Task: estimate the DD-PBE0 on HSE06 geometries result for the complex formed by a substitutional Zn impurity and an interstitial Ni atom (Zn_Si–Ni_i) in silicon (Si) (charge -1, spin 1/2, about Cs symmetry, nucleus: Si with 4 Si at 2.33 to 2.45 Å and 1 Ni at 2.34 Å, 2.34 Å from the atom with the most spin, mean of 2 alike).
Answer: N↑ − N↓ in the atom's Voronoi cell 0.004 electrons

Task: estimate the PBEsol on HSE06 geometries result for an Ir-on-Ga substitution (Ir_Ga) in gallium nitride (GaN) (charge -1, spin 3/2, about C3v symmetry, nucleus: Ga with 4 N at 1.93 to 1.95 Å, 6.38 Å from the atom with the most spin, mean of 6 alike) (remark: the isotropic part lacks core polarization).
Answer: Fermi contact term for ⁶⁹Ga 4.57 MHz and ⁶⁹Ga anisotropic hyperfine parameter b (A∥ = a + 2b) 0.20 MHz

Task: estimate the HSE result for Sr on Hf's site next to interstitial H in monoclinic HfO2 [P21/c] (charge 0, spin 1/2, about C1 symmetry, nucleus: Hf with 7 O at 1.97 to 2.32 Å, 2.1 Å from the atom with the most spin) (remark: this charge is never the stable one; the isotropic part lacks core polarization).
Answer: hafnium-177 hyperfine interaction tensor eigenvalue closest to zero -21.3 MHz, ¹⁷⁷Hf HFC principal value A_ii (second largest in magnitude) -23.2 MHz and hafnium-177 hyperfine interaction tensor eigenvalue farthest from zero -25.4 MHz

Q: What does LAK on r2SCAN geometries give for an O atom (bonded to 3 In and 1 Zn; 2.78 Å from the defect) at an O vacancy (charge +2; the missing O was bonded to 2 In, 1 Ga and 1 Zn; nearest metals In at 2.3 Å, In at 2.6 Å, Zn at 2.7 Å, Ga at 2.7 Å and In at 3.4 Å) in amorphous mixed oxide of indium, gallium and zinc in the atomic proportions 2:3:1 (remark: such values missed their lab check; a learned potential made the glass)?
A: The ¹⁷O quadrupole coupling C_Q (eQV_zz/h) is -4.29 MHz.

Q: What does r2SCAN+rVV10 give for one HF molecule in densified amorphous SiO2 (at one cell's bottleneck, in a ring of 9 Si and 9 O atoms, centred 1.9 Å from the nearest atom of the undisturbed glass, closest contact H to O 1.55 Å, at the transition state) (remark: the glass is a bond-switching model; a lower path may be missing)?
A: The atoms-in-molecules (AIM) net molecular charge is -0.05 e, the molecular bond distance d_mol is 0.963 Å, the maximum host-atom displacement is 0.52 Å and the deformation energy of the glass is 0.56 eV.

Task: estimate the HSE06 on r2SCAN geometries result for an In atom (neighbours O at 1.98, 2.03, 2.09 and 2.12 Å; nearest metal In at 3.22 Å; 5.45 Å from the defect) at an O vacancy (charge +1; the missing O was bonded to 2 In and 1 Zn; nearest metals In at 2.1 Å, Zn at 2.4 Å, Zn at 2.8 Å, Zn at 3.7 Å and Ga at 4.0 Å) in a-InGaZnO4 (low density, 4.75 g/cc) (remark: not checked against measurements; a learned potential made the glass; this method's Ga and In couplings were 30 to 70% too small in two measured radicals; the isotropic part lacks core polarization; this form is never the stable one in HSE06).
Answer: isotropic hyperfine constant A_iso of ¹¹⁵In 20.2 MHz, principal hyperfine parameter A_ii of ¹¹⁵In (smallest in magnitude) 17.7 MHz, ¹¹⁵In hyperfine coupling tensor principal component (intermediate in magnitude) 18.4 MHz and ¹¹⁵In HFCC (largest-magnitude principal component) 24.6 MHz

Q: What does r2SCAN+rVV10 give for the clean Rh(111) surface after uptake of 4.0 F atoms/nm² (periodic surface cell, 0.75 nm² in area) (remark: r2SCAN+rVV10's magnetism here may be an artefact)?
A: The total number of ruptured back bonds in the cell is 0.

Task: estimate the HSE06 ΔSCF on r2SCAN+rVV10 geometries result for an N atom (in C4H12NSi; bonded to 2 C and Si) of the adsorbed product of the step SiH2(NEt2)2 → SiH2(NEt2)* + NEt2* on p(2×2) asymmetric-dimer reconstruction of clean Ge(100) (0.78 nm⁻² coverage) (remark: its lab check passed, but had no case like this; the product may have lower forms).
Answer: binding energy E_b of the nitrogen 1s level with respect to the vacuum level of the surface without adsorbates (calibrated to one measured line) 402.76 eV

Task: estimate the r2SCAN+rVV10 with HSE06 band edges + a hydrogenic model with r2SCAN's band mass result for a N-on-Te substitution (N_Te) in Bi3SbTe6 [R-3m] (ordered alloy, 6c, Bi×3 at 3.07 Å on average, optimal growth conditions for the defect, Δμ_N = -1.03 eV, Δμ_Te = -0.22 eV (elemental reference)) (remark: a lower state may be missing; not checked against measurements).
Answer: defect formation energy ΔH_D,q (q = 0, E_F = E_V) 3.69 eV

Q: What does r²SCAN give for a Ga atom (bonded to 4 O; to 5 O without the defect; 3.81 Å from the defect) at interstitial H (charge -1; as a hydroxyl; nearest metals In at 2.5 Å, In at 2.6 Å, In at 2.7 Å, In at 2.7 Å and In at 3.0 Å) in amorphous mixed oxide of indium, gallium and zinc in the atomic proportions 10:1:1 (remark: such values missed their lab check; a learned potential made the glass; it may ionize in a larger cell; metals trap two of the electrons, and in HSE06 such forms are almost never as stable as charge +1; includes a lasting rearrangement of the glass)?
A: The nuclear quadrupole coupling constant C_Q of ⁷¹Ga is 26.3 MHz and the electric-field-gradient (EFG) asymmetry η is 0.66.

Task: estimate the r2SCAN ΔSCF on r2SCAN+rVV10 geometries result for a Cl atom (bonded to Mo) of intact adsorbed MoO2Cl2 on bare Cu(100) slab (0.99 nm⁻² coverage) (remark: not checked against measurements; at best metastable, as a reacted form is lower; a charge-transfer final state, so the main line may lie higher).
Answer: Cl 2p3/2 binding energy shift relative to Cl bonded to Mo in gas-phase MoO2Cl2 (work function of the adsorbate-free surface added) -3.52 eV and Cl 2p3/2 BE shift due to final-state effects, referenced to Cl bound to Mo in MoO2Cl2 vapor (WF of the adsorbate-free surface added to the BE) -2.37 eV

Task: estimate the RPBE//rev-vdW-DF2 result for CH3(ads) on CH2CHCHCH2-precovered Ru(0001) with a CH2CHCHCH2 areal density of 2.0 × 10^14 cm⁻² (slab area 1.02 × 10⁻¹⁴ cm² per cell) (remark: the same calculation in rev-vdW-DF2 missed its lab check on clean surfaces).
Answer: adsorbate binding energy (negative = attractive) -1.47 eV and ΔΔE_ads vs. clean surface (positive = weaker binding) 0.31 eV